Computed values

Compound; Symmetry; System; Method; Remark; Result; experimental value
orthorhombic As4BGa4P; Imm2, #44; biaxially strained by +2% in the (100) plane, cell otherwise fixed; PBEsol; -; "strain energy 9.778 meV per atom; average in-plane stress (tensile positive) 3.734 GPa"; -
tetragonal LiNa2PSe4; I-4, #82; -; HSE06; -; electron effective mass m* 0.68 m₀; -
monoclinic AlNbO7Sc2; C2/m, #12; C2/m site ordering, fraction of unlike pairs = 0%; r2SCAN; -; "mass density 3.658 g/cm³; mean NN distance 1.852 Å; a 10.99 Å; lattice parameter b 8.721 Å; cell length c 6.678 Å; conventional unit cell angle β 114.2 deg"; -
hexagonal C2SeSnTa4; P-6m2, #187; -1.5% uniaxial strain parallel to [1-100]; PBEsol; doubtful; strain energy 2.473 meV per atom; -
triclinic NaC9H7O7; P-1, #2; -; LDA; doubtful; electron effective mass m* 8.81 m₀; -
cubic CuNi; Pm-3m, #221; -; SCAN+rVV10; -; total magnetic moment per atom 0.12 μ_B/atom; -
rhombohedral Pd3Se2; R32, #155; -; SCAN+rVV10; -; enthalpy of formation -0.31 eV atom⁻¹; -
Al3BNAs3; Cm; -; PET-MAD-S 1.6 (machine-learned potential); without LO-TO splitting; highest phonon wavenumber at q = 0 (without LO–TO splitting) 706 cm⁻¹; -
InN; -; -; PBEsol; -; structural energy difference relative to the R3m form -6.62 meV per atom; -
rhombohedral Al3As5BGa; R3m, #160; R3m site ordering, fraction of unlike pairs = 21%; PET-MAD-S 1.6+D3(BJ) (machine-learned potential); -; "elastic stiffness c44 43.00 GPa; maximum phonon frequency at Γ (simulation cell) 626.4 cm⁻¹; configurational energy relative to the ordered R3m structure containing 14% unlike pairs 7.175 meV per atom; VRH Poisson's ratio 0.249; Vickers hardness (empirical model) 7.103 GPa; polycrystalline P-wave velocity 5.726 km s⁻¹"; -
monoclinic Cu2GeS3; Cc; -1% biaxial strain in the (100) plane; PBEsol; -; average volume per atom 17.7 Å³/atom; -
CsRb2ReO4; I-42m; -; SCAN0; -; computed minimum direct band gap 4.237 eV; -
LaAg2Sn2; I4/mmm; -; SCAN+rVV10; -; density of states N(E) averaged over approximately E_F ± 0.2 eV 0.251 states/eV per atom; -
Cu2Te; P21/c; -; LDA; -; enthalpy of formation 0.03 eV atom⁻¹; Cu2Te (hexagonal, P6/mmm): formation enthalpy = -41.8 kJ/mol (298 K)
rhombohedral AgI3; R-3m, #166; at 3 GPa; r2SCAN; -; average volume per atom 35.3 Å³/atom; -
Ni2MnGa; I4/mmm; at 15 GPa; PBEsol; -; average volume per atom 10.8 Å³/atom; -
Pb2MgSn2S5; R-3m; -; PET-OMAD-S (machine-learned potential); -; lowest optical phonon frequency at Γ (imaginary shown as negative) 38.65 cm⁻¹; -
cubic Mo3Zn; Pm-3n, #223; -; MS-B86bl; -; density of states N(E) averaged over approximately E_F ± 0.2 eV 0.624 states/eV per atom; -
orthorhombic As2Ga3Sb; Immm, #71; -; r2SCAN; -; enthalpy of formation 0.00 eV atom⁻¹; -
monoclinic AsB4Ga8PSb10; Cm, #8; -; PET-OMAD-S (machine-learned potential); -; "G_H 33.76 GPa; E_Hill 86.18 GPa; VRH Poisson's ratio 0.276; Vickers hardness (empirical model) 5.098 GPa; polycrystalline P-wave velocity 4.385 km s⁻¹; v_t (polycrystal) 2.438 km s⁻¹"; -
tetragonal Li2MgS4Ti; I-4, #82; -; r2SCAN; -; electron effective mass m* 2.81 m₀; -
tetragonal Sb4Zr3; I4/mmm, #139; -; PET-OMAD-S (machine-learned potential); without LO-TO splitting; highest phonon wavenumber at q = 0 (without LO–TO splitting) 213 cm⁻¹; -
tetragonal MgPd4Sb3Sr2; P-4m2, #115; -; PBEsol; -; enthalpy of formation -0.81 eV atom⁻¹; -
trigonal Hg2Mg4STe5; P3m1, #156; -; PBEsol; -; average volume per atom 25.1 Å³/atom; -